First-principles data

Task: estimate the r²SCAN+rVV10 result for (La, Mo):ZrO2, antipolar orthorhombic Pbca, La/(all cations) = 6.25%, Mo/(all cations) = 3.12% (stress-free, one quasi-random Zr29La2MoO64 cell).
Answer: mean net Bader charge of La 2.15 e, mean net Bader charge of Zr 2.69 e, mean net Bader charge of Mo 2.85 e and mean net Bader charge of O -1.33 e

Task: estimate the ωB97M-V//ωB97X-D3(BJ) (ωB97X-V for some structures) result for an intermediate of the gas-phase ligand exchange Mo(N(CH3)2)4 + SiH2I2 → Mo(N(CH3)2)3I + SiH2IN(CH3)2 (singlet, with both the old and the new bonds) (remark: not checked against measurements).
Answer: H_rel (298 K, separated reactants as zero) -10.6 kJ/mol

Task: estimate the r²SCAN+rVV10 result for the band of the O-H stretch of OH bonded to Hf (the 2nd highest in wavenumber of 3 such; one mode per cell) at the reacting site before the step Hf-O-H* + SiMe3(NMe2) → Hf-O-SiMe3* + HNMe2 (earlier: HfCl4 binds at O-H and loses Cl as HCl, then H2O replaces the grafted group's Cl with OH, releasing HCl (three times)) on α-cristobalite SiO2(101) with 4.9 single silanols per nm² (1.6 nm² cell).
Answer: average length of the stretching bonds 0.959 Å and Cartesian IFC between the bonded atoms in the bond direction 51.2 eV/Å²

Q: What does RPBE//rev-vdW-DF2 give for the reaction Si2H6* → 2 SiH3* on Si-terminated tetragonal MoSi2(112) precovered with 2.4 (CH3)3CN per nm² (1.65 nm² cell) (remark: not checked against measurements)?
A: The reaction energy with each species adsorbed separately is 0.22 eV.